First-principles data

compound; space group; theory; remark; net magnetization [Bohr magnetons per atom]; observed
monoclinic Ho4O4(BO3)Cl; P2_1/c, no. 14; r2SCAN+rVV10; 4f moments left out; 0.0; -
BaSe2; C2/c; r2SCAN+rVV10; -; 0.0; -
tetragonal thorium vanadium oxide (ThV2O6); P4/mmm, no. 123; DFT (r2SCAN); the magnetic order is undecided; 0.2; -
orthorhombic Ca2Pd4GeAs; Pmn2_1, no. 31; DFT-PBEsol; -; 0.0; -
tetragonal BaSrOSe; P4/nmm, no. 129; DFT (r2SCAN); -; 0.0; -
monoclinic TiVO3N; C2/m, no. 12; DFT (r2SCAN); -; 0.0; -
hexagonal intermetallic Zr3Ni2PtAl3; P-62m, no. 189; DFT (r2SCAN); -; 0.0; -
monoclinic BiReO4(TeO3); P2_1, no. 4; DFT (r2SCAN); -; 0.0; -
cubic intermetallic Ca6Ni23; Fm-3m, no. 225; DFT (r2SCAN); -; 0.4; -
cubic intermetallic Ta3Re; Pm-3n, no. 223; DFT (r2SCAN); -; 0.0; -
hexagonal calcium copper arsenide (CaCuAs); P6_3/mmc, no. 194; DFT-PBE; -; 0.0; -
Sr11Bi3N3Te2; P4/mmm; r2SCAN+rVV10; -; 0.0; -
triclinic PtKrF6; P-1, no. 2; DFT (r2SCAN); -; 0.0; -
cubic HfZr3CN3; Pm-3m, no. 221; DFT (r2SCAN); -; 0.0; -
AlB2-type MnB2; P6/mmm; DFT (r2SCAN); -; 0.0; saturation moment per atom 0.19 μB (per Mn atom, corrected for Mn3B4 impurity)
cubic ordered CaMg0.5Zn1.5; P4_132, no. 213; DFT (r2SCAN); -; 0.0; -